Calculated properties

| crystal | system | method | remark | result |
|---|---|---|---|---|
| the gas-phase reaction SiMe(OMe)3 → Si(OMe)3 + Me | - | a collision-limit estimate on ωB97M(2)//PBE0-D3(BJ) | not checked against measurements | log10 of the upper limit to the high-pressure-limit rate constant (s⁻¹) at 200 °C -27.2; log10 of the upper limit to the high-pressure-limit rate constant (s⁻¹) at 300 °C -19.3; log10 of the upper limit to the high-pressure-limit rate constant (s⁻¹) at 400 °C -13.7 |
| t-ZrO₂ (space group P42/nmc) co-doped with 3.12% Gd and 3.12% Sc on cation sites plus 1.56% compensating V_O per O site | fully relaxed Zr₃₀GdScO₆₃ supercell, one special quasi-random structure | r2SCAN+rVV10 | not checked against measurements | mean optical dielectric constant 5.05 |
| In₂O₃ with an amorphous structure | O atom (neighbours In at 2.06 Å (which has 6 O), In at 2.07 Å (5 O), In at 2.23 Å (6 O)), pristine, quenched model 4 | r2SCAN ΔSCF | not checked against measurements; a learned potential made the glass | O 1s binding energy relative to the average for oxygen in the defect-free film -0.27 eV |
| bare α-Al2O3(0001) | Si atom (bonded to 3 H and N) of intact adsorbed SiH3(NiPr2), coverage 0.73 per nm² | r2SCAN ΔSCF on r2SCAN+rVV10 geometries | its lab check passed, but had no case like this; at best metastable, as a reacted form is lower | silicon 2p3/2 ionisation energy referred to the adsorbate-free surface's vacuum level after calibration against a single measured line 106.39 eV |
| gas-phase dissociative electron attachment e⁻ + CuF(dmap) → CuF + dmap⁻ | dmap: 1-dimethylamino-2-propoxo | r2SCAN-D4//ωB97X-D3(BJ) | not checked against measurements | Eth (thermochemical, 0 K) 2.02 eV |
| MoOF/Mo(110) adsorption system | - | detailed balance with unit sticking on r2SCAN+rVV10//rev-vdW-DF2 | the same calculation in rev-vdW-DF2 missed its lab check on binding energies | log10 of the thermal desorption rate constant k_des in s⁻¹ at 200 °C -40.3; log10 of the thermal desorption rate constant k_des in s⁻¹ at 300 °C -30.1; log10 of the thermal desorption rate constant k_des in s⁻¹ at 400 °C -23.0 |
| dissociation of adsorbed CCN into adsorbed C2 and N on Ir(111) | - | rev-vdW-DF2 | this method missed its lab check | activation energy from the adsorbed reactant 2.42 eV |
| InGaZnO₄ with an amorphous structure | O atom (bonded to 1 In, 1 Ga and 1 Zn; 2.55 Å from the defect) at an O vacancy holding one H (charge -1; as H on metal; the missing O was bonded to 1 In and 2 Zn; nearest metals Zn at 1.9 Å, In at 2.2 Å, Zn at 2.4 Å, Ga at 3.0 Å and Zn at 3.5 Å) | r2SCAN | not checked against measurements; a learned potential made the glass; metals trap two of the electrons, and in HSE06 such forms are almost never as stable as charge +1; without the cell's charged background, about 0.2 eV higher per unit of positive charge; with the core hole its sign may differ | initial-state ΔBE(O 1s) vs. the O mean in the defect-free film 0.04 eV; defect-induced initial-state shift in the O 1s binding energy of the same atom 0.08 eV |
| gas-phase dissociative ionization e⁻ + GaMe(O2CH) → Ga(O2CH)⁺ + CH3 + 2 e⁻ | - | r2SCAN-D4//ωB97X-D3(BJ) | not checked against measurements | Eth (thermochemical, 0 K) 10.26 eV |
| wurtzite ZnO with Be on 25% of the cation sites | (0001) film at +1% biaxial strain, one quasi-random Zn36Be12O48 cell, single domain | r2SCAN+rVV10 | not checked against measurements | piezoelectric tensor component e33 1.33 C/m²; piezoelectric tensor component e31 -0.51 C/m²; piezoelectric tensor component e15 -0.39 C/m²; e31,eff of a substrate-clamped thin film -1.15 C/m² |
| isolated system of one neutral argon atom and one neutral indium atom | lowest-energy state found, with respect to the isolated atoms | scalar-relativistic CCSD(T) | not checked against measurements | interaction energy at a separation of 2.2 Å 2.025 eV; interaction energy at a separation of 2.4 Å 1.045 eV; interaction energy at a separation of 2.6 Å 0.529 eV; interaction energy at a separation of 2.8 Å 0.254 eV; interaction energy at a separation of 3 Å 0.108 eV; interaction energy at a separation of 3.25 Å 0.022 eV |
| ZrO₂ (polar orthorhombic, Pca2_1) co-doped with Gd on 6.25% and Si on 3.12% of cation sites, with charge-compensating vacancies on 1.56% of the O sublattice | fully relaxed, one Zr₂₉Gd₂SiO₆₃ special quasirandom structure (SQS), single-domain, x_1 along the long axis and x_3 along P, with P referenced to fluorite | r2SCAN | not checked against measurements; functionals disagree widely | d33 0.0 pm/V; film piezoelectric modulus d33,f under substrate clamping, along c -1.05 pm/V |